Computed values

PBE+D3(BJ) run on In3GaSe3S (space group #156), +0.5% biaxial strain parallel to (0001) finished: reciprocal of the direction-averaged inverse hole effective mass = 0.130 m_0, energy relative to the unstrained structure = 0.338 meV atom⁻¹, direction-averaged in-plane stress σip (positive for tension) = 0.413 GPa
r2SCAN run on silver sulfate (space group #70), lattice fixed to that of Na2SO4 (remark: doubtful) finished: reciprocal of the direction-averaged inverse hole effective mass = 2.140 m_0
PBEsol run on HfZr3O8 (space group #115), +1.5% biaxial strain parallel to (001) (remark: doubtful) finished: reciprocal of the direction-averaged inverse hole effective mass = 1.415 m_0
PBE+D3(BJ) run on WMo3S8 (space group #187), +1% biaxial strain parallel to (0001) finished: reciprocal of the direction-averaged inverse hole effective mass = 0.674 m_0, energy relative to the unstrained structure = 2.850 meV atom⁻¹, direction-averaged in-plane stress σip (positive for tension) = 2.786 GPa
PBE+D3(BJ) run on W2Mo2S3Se5 (space group #156), -0.75% biaxial strain parallel to (0001) finished: reciprocal of the direction-averaged inverse hole effective mass = 1.113 m_0, energy relative to the unstrained structure = 1.757 meV atom⁻¹, direction-averaged in-plane stress σip (positive for tension) = -1.885 GPa
LDA (VWN) run on LaTaO4 (space group P-4m2) finished: reciprocal of the direction-averaged inverse hole effective mass = 3.509 m_0
PBE+D3(BJ) run on W4S7Se (space group #156), under an applied pressure of 2 GPa finished: reciprocal of the direction-averaged inverse hole effective mass = 0.719 m_0
PBEsol run on tin dioxide, freestanding sheet, in-plane uniaxial ε = -1%, ⊥ shortest lattice translation (remark: doubtful) finished: reciprocal of the direction-averaged inverse hole effective mass = 3.615 m_0
PBE run on ScInAl2N4 (space group #156) finished: reciprocal of the direction-averaged inverse hole effective mass = 0.734 m_0, arithmetic mean of the Voigt and Reuss shear moduli = 70.34 GPa, VRH Young's modulus = 183.3 GPa, elastic stiffness coefficient c11 = 255.9 GPa, elastic stiffness coefficient c12 = 104.2 GPa
PBEsol run on Mg2CdZnS4 (space group #6) finished: reciprocal of the direction-averaged inverse hole effective mass = 0.445 m_0
PBE run on K5ClBr4 (space group #139) finished: reciprocal of the direction-averaged inverse hole effective mass = 1.701 m_0
PBE run on GaAl4BN6 (space group #8), under an applied pressure of 3 GPa finished: reciprocal of the direction-averaged inverse hole effective mass = 0.807 m_0
PBE+D3(BJ) run on WMoO4 (space group #8), under an applied pressure of 1 GPa finished: reciprocal of the direction-averaged inverse hole effective mass = 0.454 m_0
PBEsol run on sodium germanate (space group #36), -1.5% biaxial strain parallel to (001) finished: reciprocal of the direction-averaged inverse hole effective mass = 3.377 m_0, energy relative to the unstrained structure = 2.526 meV atom⁻¹, direction-averaged in-plane stress σip (positive for tension) = -1.889 GPa
r2SCAN run on CdZn4S5 (space group P3m1), -2% biaxial strain in the (0001) plane finished: reciprocal of the direction-averaged inverse hole effective mass = 0.660 m_0, energy relative to the unstrained structure = 7.930 meV atom⁻¹, direction-averaged in-plane stress σip (positive for tension) = -2.976 GPa
MS2 run on K2YTe2F (space group #65) finished: reciprocal of the direction-averaged inverse hole effective mass = 0.568 m_0
PBE run on Li7NbO6 (space group #146), +1% biaxial strain parallel to (10-10) finished: reciprocal of the direction-averaged inverse hole effective mass = 1.259 m_0
PBEsol run on BST50 (space group #225), -3% biaxial strain parallel to (111) finished: reciprocal of the direction-averaged inverse hole effective mass = 1.038 m_0, energy relative to the unstrained structure = 28.87 meV atom⁻¹, direction-averaged in-plane stress σip (positive for tension) = -12.83 GPa
PBEsol run on In2Ga2AlP5 (space group #160), -3.6% biaxial strain parallel to (0001) finished: reciprocal of the direction-averaged inverse hole effective mass = 0.268 m_0, energy relative to the unstrained structure = 31.45 meV atom⁻¹, direction-averaged in-plane stress σip (positive for tension) = -6.527 GPa
PBEsol run on HZO (space group #88), +2.4% [001] uniaxial strain (remark: doubtful) finished: reciprocal of the direction-averaged inverse hole effective mass = 1.216 m_0
PBEsol run on LuScInN3 (space group #44) (remark: doubtful) finished: reciprocal of the direction-averaged inverse hole effective mass = 0.587 m_0
r2SCAN run on Cr4S3Se3 (space group R3), +0.8% uniaxial strain along [0001] finished: reciprocal of the direction-averaged inverse hole effective mass = 0.435 m_0, maximum spin magnetic moment on a single atom = 2.983 Bohr magnetons, energy relative to the unstrained structure = 0.326 meV atom⁻¹, uniaxial stress (tension positive) = 0.728 GPa
r2SCAN run on hexagonal diamond Si (space group P63/mmc), +2.4% uniaxial strain along [0001], other dimensions held finished: reciprocal of the direction-averaged inverse hole effective mass = 0.261 m_0, energy relative to the unstrained structure = 7.927 meV atom⁻¹, uniaxial stress (tension positive) = 5.161 GPa; vs observed: unstrained Si (Fd-3m): hole mass 0.56 m_e (averaged value)
RPBE run on InGa3Al2N6 (space group #8), -1% [010] uniaxial strain (remark: doubtful) finished: reciprocal of the direction-averaged inverse hole effective mass = 0.612 m_0